{"formula": "ZnO (space group P63mc) doped with 1.2×10²¹ cm⁻³ F (2.78% of the O sublattice)", "case": "periodic neutral impurities, r2SCAN lattice of the undoped host, spin-orbit coupling neglected", "xc": "r²SCAN", "remark": "the same calculation in HSE06 missed its lab check", "calculated doping-induced band gap change between the host-like band edges [eV]": -0.061}
{"formula": "2H-MoSe₂:Br (P63/mmc, [Br] = 5.0×10²⁰ cm⁻³, 1.56% of Se sites)", "case": "bulk layered material, ordered neutral dopants, lattice constants fixed at pristine r2SCAN+rVV10 values, SOC neglected", "xc": "r2SCAN on r2SCAN+rVV10 geometries", "remark": "the same calculation in HSE06 missed its lab check", "calculated doping-induced band gap change between the host-like band edges [eV]": -0.064}
{"formula": "bulk SiGe (F-43m) in which 1.56% of the germanium sites are occupied by phosphorus (impurity density 3.7×10²⁰ cm⁻³)", "case": "chemically ordered alloy, periodic neutral impurities, r2SCAN lattice of the undoped host, spin-orbit coupling neglected", "xc": "r²SCAN", "remark": "the same calculation in HSE06 missed its lab check", "calculated doping-induced band gap change between the host-like band edges [eV]": -0.017}
{"formula": "crystalline germanium (Fd-3m) with 2.0×10²⁰ cm⁻³ of gallium impurities occupying 0.463% of the lattice sites", "case": "neutral dopants on a regular lattice, r2SCAN cell of the dopant-free crystal, SOC off, L valley used for the CBM", "xc": "LAK on r2SCAN geometries", "remark": "the same calculation in HSE06 missed its lab check", "calculated doping-induced band gap change between the host-like band edges [eV]": -0.015}
{"formula": "C2/m β-Ga₂O₃ with 4.17% Sc-for-Ga substitution (1.6×10²¹ dopants per cm³)", "case": "neutral dopant in a periodic supercell, site coordinated by 6 O, undoped r2SCAN lattice parameters, Cs site symmetry, without SOC", "xc": "LAK on r2SCAN geometries", "remark": "the same calculation in HSE06 missed its lab check", "calculated doping-induced band gap change between the host-like band edges [eV]": 0.159}
{"formula": "InGaZnO₄ (R3m) containing 3.1×10²¹ cm⁻³ of Sn_In defects (25% of In sites)", "case": "gallium and zinc occupying different crystal layers, neutral dopant superlattice, r2SCAN cell parameters of the undoped host, SOC excluded", "xc": "r²SCAN", "remark": "the same calculation in HSE06 missed its lab check", "calculated doping-induced band gap change between the host-like band edges [eV]": -0.299}
{"formula": "ZnO (P63mc) with Si on 1.39% of the Zn sites (5.9×10²⁰ cm⁻³)", "case": "periodic array of neutral dopants, at the undoped r2SCAN lattice, no spin-orbit coupling", "xc": "r²SCAN", "remark": "the same calculation in HSE06 missed its lab check", "calculated doping-induced band gap change between the host-like band edges [eV]": -0.053}
{"formula": "ZnO (space group P63mc) doped with 1.2×10²¹ cm⁻³ Ti (2.78% of the Zn sublattice)", "case": "periodic neutral impurities, r2SCAN lattice of the undoped host, spin-orbit coupling neglected", "xc": "LAK on r2SCAN geometries", "remark": "the same calculation in HSE06 missed its lab check", "calculated doping-induced band gap change between the host-like band edges [eV]": -0.007}
{"formula": "SnO2 (P42/mnm) with Hf on 4.17% of the Sn sites (1.1×10²¹ cm⁻³)", "case": "periodic array of neutral dopants, at the undoped r2SCAN lattice, no spin-orbit coupling", "xc": "HSE06 on r2SCAN geometries", "remark": "this method missed its lab check", "calculated doping-induced band gap change between the host-like band edges [eV]": 0.155}
{"formula": "3C-SiC (F-43m) with P on 6.25% of the C sites (3.0×10²¹ cm⁻³)", "case": "periodic array of neutral dopants, at the undoped r2SCAN lattice, no spin-orbit coupling", "xc": "LAK on r2SCAN geometries", "remark": "the same calculation in HSE06 missed its lab check", "calculated doping-induced band gap change between the host-like band edges [eV]": -0.299}
{"formula": "cubic SiC (3C, F-43m) with 3.7% of the silicon atoms replaced by tin (1.8×10²¹ cm⁻³)", "case": "periodic neutral impurities, r2SCAN lattice of the undoped host, spin-orbit coupling neglected", "xc": "HSE06 on r2SCAN geometries", "remark": "this method missed its lab check", "calculated doping-induced band gap change between the host-like band edges [eV]": -0.046}
{"formula": "c-Si (Fd-3m) containing 1.5×10²¹ Ga atoms per cm³ on lattice sites (3.12 at.%)", "case": "periodic neutral impurities, r2SCAN lattice of the undoped host, spin-orbit coupling neglected", "xc": "r²SCAN", "remark": "the same calculation in HSE06 missed its lab check", "calculated doping-induced band gap change between the host-like band edges [eV]": -0.100}